DFT results

crystal  case  functional  remark  C_Q(¹⁷O) [MHz]  asymmetry parameter η of the electric field gradient tensor
amorphous InGaZnO4 (cooled at 270 K/ps)  O atom (neighbours Ga at 1.86 Å (which has 5 O), Zn at 1.94 Å (4 O), In at 2.13 Å (5 O); 2.62 Å from the defect) at an O vacancy (charge 0; the missing O was bonded to 2 Ga and 1 Zn; nearest metals Zn at 1.6 Å, Ga at 1.8 Å, Ga at 1.8 Å, Zn at 3.2 Å and In at 3.4 Å)  r²SCAN  such values missed their lab check; a learned potential made the glass  -3.51  0.81